Calculated properties

## Sr2PtZn (P21/m), (010) surface, 6.6 Å film
GGA-PBEsol results
density of states within about 0.2 eV of the Fermi level: 0.505 states/eV per atom

## intermetallic Y3ScIn4 (P4/mmm), (110) slab, 5.1 Å thick film
HSE12s results
density of states within about 0.2 eV of the Fermi level: 0.975 states/eV per atom

## iron aluminum germanide (Fe3AlGe), slab cut parallel to the (10-11) plane, slab thickness of about 8 Å, indexed in the ordered cell, Al atoms nearest the surface replaced with Ga
GGA-PBEsol results
density of states within about 0.2 eV of the Fermi level: 0.773 states/eV per atom
spin polarisation near the Fermi level: -25.49 %
largest spin moment on one atom: 2.135 μB

## tolbachite (Cl2Cu) (C2/m), two-dimensional crystal, 2-layer-thick film
rev-vdW-DF2 results
density of states within about 0.2 eV of the Fermi level: 0.397 states/eV per atom
spin polarisation near the Fermi level: -21.22 %
largest spin moment on one atom: 0.461 μB

## titanium niobium oxide (TiNbO4) (I41md), (110) slab, 4.7 Å thick film
GGA-PBEsol results
density of states within about 0.2 eV of the Fermi level: 0.607 states/eV per atom

## tungsten molybdenum chromium nitride (W2MoCrN4) (P-6m2)
r²SCAN results
density of states within about 0.2 eV of the Fermi level: 0.487 states/eV per atom

## C2SSeTi4 (P-6m2), (11-20) slab, 6.4 Å thick film
GGA-PBEsol results
density of states within about 0.2 eV of the Fermi level: 0.595 states/eV per atom

## intermetallic FePt2 (P63/mmc)
LDA results
density of states within about 0.2 eV of the Fermi level: 0.840 states/eV per atom
spin polarisation near the Fermi level: -59.69 %
largest spin moment on one atom: 3.056 μB

## CuPSe (Pnma), (001) slab, 5.4 Å thick film
HISS results
remark: doubtful
density of states within about 0.2 eV of the Fermi level: 0.280 states/eV per atom

## C49 Si2Ti, (110) slab, 13.6 Å thick film
HSE results
density of states within about 0.2 eV of the Fermi level: 0.215 states/eV per atom

## calcium silver germanide (CaAgGe2) (P21/m), (010) slab, 8.5 Å thick film
r²SCAN results
density of states within about 0.2 eV of the Fermi level: 0.434 states/eV per atom

## Sc3NiAl5 (P-62m), (10-10) surface, 5.8 Å film
HSE results
density of states within about 0.2 eV of the Fermi level: 0.693 states/eV per atom

## intermetallic La6ZnBi2 (P-62m), (10-10) slab, 22.4 Å thick film
HISS results
density of states within about 0.2 eV of the Fermi level: 1.150 states/eV per atom

## Y5NiSe4 (I4/m), (110) surface, 12.6 Å film
HSE results
density of states within about 0.2 eV of the Fermi level: 0.586 states/eV per atom

## titanium aluminum nitride (TiAl3N4) (I4/mmm), (100) slab, 10.3 Å thick film
optB88-vdW results
density of states within about 0.2 eV of the Fermi level: 0.345 states/eV per atom

## yttrium aluminum oxide (Y6Al2O) (Fm-3m), (111) slab, 21.8 Å thick film
HSE results
density of states within about 0.2 eV of the Fermi level: 0.814 states/eV per atom